Simulation summary

fcc gold, +1.5% biaxial strain in the (111) plane | rSCAN (remark: doubtful) | E(ε) − E(0): 1.541 meV atom⁻¹